Crystal, Symmetry, Method, Result
monoclinic Ag2 F1 O3 P1, C2/c, DFT-HSE06, computed minimum vertical gap between the valence and conduction bands 2.70 eV
rhombohedral B2 Ba1 O6 Zr1, R-3c, DFT-HSE06, computed minimum vertical gap between the valence and conduction bands 6.15 eV; density 4.36 g/cc; ΔE vs. competing phases -26 meV per atom